First-principles data

trigonal HfWVC3 (P-3m1, #164) (pressurized to 5 GPa) was studied in PBE, where its lowest q = 0 optical phonon frequency ν_opt (minus sign if imaginary) equals 44.34 cm^-1.
Within PBE, cubic caesium lead fluoride (biaxially strained by +0.75% in the (001) plane) is found to have a calculated Eg (direct) of 2.972 eV.
trigonal Ti3Nb3Al2C4 (P-3m1, #164) (biaxially strained by -1% in the (0001) plane) was studied in PET-OMAD-S (machine-learned potential), where its volume per atom equals 13 Å3/atom.
Within LDA (VWN), trigonal Ge2Ga2Te5 (P-3m1, #164) is found to have a density of states within about 0.2 eV of the Fermi energy of 0.387 states/eV per atom.